Simulation summary

## orthorhombic perovskite CaHfS3, (100)-oriented surface, d_slab = 7.0 Å
hybrid DFT (HSE06) results
calculated minimum direct energy gap: 2.917 eV

## ZrRh2 (Pnma), (100)-oriented surface, d_slab = 11.1 Å
DFT (PBEsol) results
surface formation energy: 2.32 J/m^2